| Formula | Method | Remark | Result |
|---|---|---|---|
| P-31m CaSb2O6 (10-12) grown on Fm-3m SnTe (100) | r2SCAN+rVV10 | - | work of separation per unit area 0.83 J m-2; shortest interfacial contact distance 2.06 Å; interface dipole 0.96 eV |
| a-Dy0.7Si0.3O1.65/4H-SiC interface | r2SCAN | a learned potential made the glass | insulator mass density ρ 6.692 g cm⁻³; optical permittivity of the dielectric 3.340 |
| amorphous Zn0.9Y0.1O0.64N0.27 on GaN | r2SCAN with hybrid band edges | a learned potential made the glass; this method failed a lab check: barrier for electrons | electron barrier from GaN into Zn0.9Y0.1O0.64N0.27 -0.863 eV |
| P63/mmc Ti2AlC(0001) on C2/m TaAs2(20-1) | r2SCAN+rVV10 | - | work of separation per unit area 4.52 J m-2; shortest interfacial contact distance 2.47 Å; Φ(Ti2AlC) − Φ(TaAs2) -0.39 eV |
| I41/a BaAu2O4 (100)/Pmn21 Cu2HgSiSe4 (110) interface | r2SCAN+rVV10 with HSE06 band edges | - | hole barrier from BaAu2O4 into Cu2HgSiSe4 -1.47 eV; electron barrier from Cu2HgSiSe4 into BaAu2O4 0.49 eV |
| Fm-3m NiSi2 (110) grown on I4/mmm TiAl3 (112) | r2SCAN+rVV10 | - | work of separation per unit area 2.72 J m-2; shortest interfacial contact distance 2.46 Å; Φ(NiSi2) − Φ(TiAl3) 0.48 eV |
| β-(Al0.375Ga0.625)2O3/β-Ga2O3 heterostructure, strained to β-(Al0.375Ga0.625)2O3 (010) | a dielectric-dependent hybrid+SOC | - | electron barrier from β-(Al0.375Ga0.625)2O3 into β-Ga2O3 -0.800 eV; theoretical Eg(β-(Al0.375Ga0.625)2O3) 5.973 eV; theoretical Eg(β-Ga2O3) 5.204 eV |
| P-3m1 Co2AlSi2 (0001) grown on Pnma NiGe (101) | r2SCAN+rVV10 | - | work of separation per unit area 2.91 J m-2; shortest interfacial contact distance 2.14 Å; Φ(Co2AlSi2) − Φ(NiGe) 0.42 eV |